Calculated properties

We ran rev-vdW-DF2 on CH3C(CH2)CH3/MoSi2(10-11) (hexagonal phase, Si termination) and found that its change in zero-point energy upon adsorption is 0.04 eV, its net QTAIM charge on the adsorbate is -1.12 e, its work function change upon adsorption at one adsorbate per 1.07 nm² is -0.54 eV and its highest-frequency harmonic mode of the adsorbate is 3001 cm⁻¹.
We ran rev-vdW-DF2 on H2 adsorbed on Ni/Si-terminated NiSi(111) and found that its change in zero-point energy upon adsorption is 0.03 eV, its net QTAIM charge on the adsorbate is -0.01 e, its work function change upon adsorption at one adsorbate per 1.16 nm² is -0.01 eV and its highest-frequency harmonic mode of the adsorbate is 4264 cm⁻¹.
We ran rev-vdW-DF2 on CH3CCH on Co/Si-terminated CoSi2(110) and found that its change in zero-point energy upon adsorption is 0.09 eV, its net QTAIM charge on the adsorbate is -1.44 e, its work function change upon adsorption at one adsorbate per 1.21 nm² is -0.34 eV and its highest-frequency harmonic mode of the adsorbate is 2995 cm⁻¹.
When Si2H6* on Si-terminated NbSi2(10-12) is calculated with rev-vdW-DF2 (remark: some starts fell apart, so it may be short-lived), the change in zero-point energy upon adsorption is -0.03 eV, the net QTAIM charge on the adsorbate is -0.51 e, the work function change upon adsorption at one adsorbate per 1.53 nm² is -0.12 eV and the highest-frequency harmonic mode of the adsorbate is 2152 cm⁻¹.
When Ru(0001) with adsorbed N2H4 is calculated with rev-vdW-DF2, the change in zero-point energy upon adsorption is 0.07 eV, the net QTAIM charge on the adsorbate is 0.18 e, the work function change upon adsorption at one adsorbate per 1.02 nm² is -1.36 eV and the highest-frequency harmonic mode of the adsorbate is 3365 cm⁻¹.
When Si(CH3)3(OC(CH3)(CHC(CH3)(O))) on Ir(111) is calculated with rev-vdW-DF2, the change in zero-point energy upon adsorption is 0.02 eV, the net QTAIM charge on the adsorbate is -0.25 e, the work function change upon adsorption at one adsorbate per 1.61 nm² is -1.30 eV and the highest-frequency harmonic mode of the adsorbate is 3057 cm⁻¹.
When SiH3Br* on Si-terminated Mo5Si3(110) is calculated with rev-vdW-DF2, the change in zero-point energy upon adsorption is -0.01 eV, the net QTAIM charge on the adsorbate is -0.40 e, the work function change upon adsorption at one adsorbate per 1.01 nm² is 0.08 eV and the highest-frequency harmonic mode of the adsorbate is 2139 cm⁻¹.
We ran rev-vdW-DF2 on C6H6 on Si-terminated tetragonal WSi2(112) and found that its change in zero-point energy upon adsorption is 0 eV, its net QTAIM charge on the adsorbate is -1.01 e, its work function change upon adsorption at one adsorbate per 1.24 nm² is -0.36 eV and its highest-frequency harmonic mode of the adsorbate is 3083 cm⁻¹.
When Mo(321) with adsorbed MoOBr is calculated with rev-vdW-DF2 (remark: some starts fell apart, so it may be short-lived), the change in zero-point energy upon adsorption is 0.04 eV, the net QTAIM charge on the adsorbate is -1.16 e, the work function change upon adsorption at one adsorbate per 1.11 nm² is 0.00 eV and the highest-frequency harmonic mode of the adsorbate is 505 cm⁻¹.
We ran rev-vdW-DF2 on CH3CCC(CH3)O* on Al-terminated RuAl(100) and found that its change in zero-point energy upon adsorption is 0.03 eV, its net QTAIM charge on the adsorbate is -1.65 e, its work function change upon adsorption at one adsorbate per 1.07 nm² is 0.28 eV and its highest-frequency harmonic mode of the adsorbate is 3026 cm⁻¹.
We ran rev-vdW-DF2 on SiF3N(CH3)2* on Si-terminated NiSi2(111) and found that its change in zero-point energy upon adsorption is 0.02 eV, its net QTAIM charge on the adsorbate is -0.02 e, its work function change upon adsorption at one adsorbate per 1.15 nm² is -0.29 eV and its highest-frequency harmonic mode of the adsorbate is 3020 cm⁻¹.
When CH3NCH2 adsorbed on Al/Ir-terminated IrAl(110) is calculated with rev-vdW-DF2, the change in zero-point energy upon adsorption is 0.07 eV, the net QTAIM charge on the adsorbate is -0.76 e, the work function change upon adsorption at one adsorbate per 1.02 nm² is -0.52 eV and the highest-frequency harmonic mode of the adsorbate is 2980 cm⁻¹.
When CH3CH(CH3)CH3 on Al/Co-terminated CoAl(110) is calculated with rev-vdW-DF2, the change in zero-point energy upon adsorption is -0.03 eV, the net QTAIM charge on the adsorbate is -0.04 e, the work function change upon adsorption at one adsorbate per 0.91 nm² is -0.45 eV and the highest-frequency harmonic mode of the adsorbate is 2987 cm⁻¹.
When Cu(111) with adsorbed CuO is calculated with rev-vdW-DF2, the change in zero-point energy upon adsorption is 0.04 eV, the net QTAIM charge on the adsorbate is -0.68 e, the work function change upon adsorption at one adsorbate per 0.9 nm² is -0.15 eV and the highest-frequency harmonic mode of the adsorbate is 368 cm⁻¹.
When SiO on Al/Rh-terminated RhAl(110) is calculated with rev-vdW-DF2, the change in zero-point energy upon adsorption is 0.06 eV, the net QTAIM charge on the adsorbate is -0.29 e, the work function change upon adsorption at one adsorbate per 1.01 nm² is 0.10 eV and the highest-frequency harmonic mode of the adsorbate is 871 cm⁻¹.
When CH3F* on Al-terminated Al3Ta(110) is calculated with rev-vdW-DF2, the change in zero-point energy upon adsorption is 0.03 eV, the net QTAIM charge on the adsorbate is -0.10 e, the work function change upon adsorption at one adsorbate per 1.4 nm² is -0.44 eV and the highest-frequency harmonic mode of the adsorbate is 3078 cm⁻¹.